Computed values

Crystal; Case; Method; Remark; Infrared intensity (per cell, field normal to the surface) [km/mol]
bare Ru(0001); band of the antisymmetric Ti-Cl stretch of Cl bonded to Ru and Ti (one mode per cell) at the reacting site before the step TiCl3* → TiCl2* + Cl* (earlier: TiCl4 dissociates at its bond to Cl), 1.0 nm² cell; GGA-PBEsol; not checked against measurements; 0.6
low-cristobalite SiO2(101) (single-silanol coverage: 4.9 nm⁻²); "band of the rock of CH3 bonded to N (the 2nd highest in wavenumber of 4 such; one mode per cell) at the reacting site after the step Hf-O-H* + SiH(NMe2)3 → Hf-O-SiH(NMe2)2* + HNMe2 (earlier: HfCl4 binds at O-H and loses Cl as HCl, then H2O replaces the grafted group's Cl with OH, releasing HCl (three times)), 1.6 nm² surface cell"; r²SCAN+rVV10; "not checked against measurements; the product may have lower forms"; 4.6
β-Si3N4(0001) with surface densities of 6.0 nm⁻² for NH2 and 6.0 nm⁻² for NH; "band of the rock of NH2 bonded to Si (mixed with the motion of the slab's own bonds; Si-N stretch of NH2 bonded to Si; the higher in wavenumber of 2 such; 5 modes per cell) at the reacting site before the step N-MoF5* + N2H4 → N-MoF4(NHNH2)* + HF (earlier: MoF6 binds at N-H and loses F as HF; one surface proton had also moved), 1.5 nm² surface cell"; r²SCAN+rVV10; not checked against measurements; 35
adsorbate-free Mo(110); "band of the umbrella of CH3 bonded to Mo and Si (mixed with the antisymmetric deformation of CH3 bonded to Mo and Si; 2 modes per cell) at the reacting site before the step F* + SiMe3* → SiMe3F (earlier: SiMe3F dissociates at its bond to F), 1.1 nm² surface cell"; GGA-PBEsol; not checked against measurements; 5.1
OH-terminated amorphous InGaZnO4 (6.9 OH nm⁻²); "band of the wag of CH2 bonded to C and N (mixed with the umbrella of CH3 bonded to C; 2 modes per cell) at the reacting site before the step O-SiH2(NEt2)* + H2O → O-SiH2(OH)* + HNEt2 (earlier: SiH2(NEt2)2 binds at O-H and loses NEt2 as HNEt2), 1.2 nm² surface cell"; rev-vdW-DF2; "not checked against measurements; one small patch, and a learned potential made the glass"; 6.7
SH/H-terminated Ge(100)-(2×1) (one of each per dimer, all SH on the same side of the dimer row); "band of the Hf-Cl stretch of Cl bonded to Hf (the higher in wavenumber of 2 such; one mode per cell) at the reacting site after the step S-H* + HfCl4 → S-HfCl3* + HCl, 1.3 nm² surface cell"; GGA-PBEsol; "not checked against measurements; the product may have lower forms"; 40
hydroxylated monoclinic HfO2(-111), with 2.3 terminal OH and 2.3 bridging OH per nm²; "band of the O-H stretch of hydrogen-bonded OH bonded to two Hf (the higher in wavenumber of 2 such; one mode per cell) at the reacting site before the step O-H* + O-MoO2Cl* → (O)2MoO2* + HCl (earlier: MoO2Cl2 binds at O-H and loses Cl as HCl), 1.3 nm² cell"; r²SCAN+rVV10; "not checked against measurements; other bonds also changed, which the equation doesn't show"; 24
clean silicon (100) surface with p(2×2) dimer buckling; "band of the skeletal bend at N bonded to two C and Si (mixed with the motion of the slab's own bonds; the higher in wavenumber of 2 such; one mode per cell) at the reacting site after the step Hf(NEtMe)4 → Hf(NEtMe)3* + NEtMe*, 1.2 nm² surface cell"; r²SCAN+rVV10; "not checked against measurements; the product may have lower forms; less sure, as it couples to atoms that were held"; 0.5